| Crystal | System | Functional | Remark | Energy cost of dividing into two surface-bound clusters with 4 and 2 atoms [eV] |
|---|---|---|---|---|
| Ag_6 on clean InP(110) | lowest-lying isomer found, unreacted with the support | r2SCAN+rVV10 | this method missed its lab check; includes a change of depth between the clusters; a larger cell may hold a lower, longer shape | -0.20 |
| Mg6 supported on trimethylsilylated α-cristobalite SiO2(101) with OSiMe3 and OH surface densities of 2.4 and 2.4 nm⁻², respectively | lowest-lying isomer found, unreacted with the support | r2SCAN+rVV10 | this method missed its lab check; may include a change of the surface itself; an atom lies within the surface; includes a change of depth between the clusters; rests on an intact structure that is metastable against reacting with the surface | 1.16 |
| Mn_6 on clean GaAs(110) | lowest-lying isomer found, unreacted with the support | rev-vdW-DF2 | the same calculation in r2SCAN+rVV10 missed its lab check; includes a change of depth between the clusters; a larger cell may hold a lower, longer shape; rests on an intact structure that is metastable against reacting with the surface; its magnetic state differs between methods; the flat form isn't level | -0.06 |
| 6-atom manganese cluster supported on the bare (10-10) surface of wurtzite ZnO | lowest-lying isomer found, unreacted with the support | HSE06+D3(BJ)//r2SCAN+rVV10 | the same calculation in r2SCAN+rVV10 missed its lab check; a larger cell may hold a lower, longer shape; rests on an intact structure that is metastable against reacting with the surface; the flat form isn't level | 0.39 |
| Mn cluster of 6 atoms on the Si(111) surface, each top Si site bearing a single CH3 | lowest-lying isomer found, unreacted with the support | r2SCAN+rVV10 | this method missed its lab check; may include a change of the surface itself; includes a change of depth between the clusters; rests on an intact structure that is metastable against reacting with the surface; its magnetic state differs between methods | 1.36 |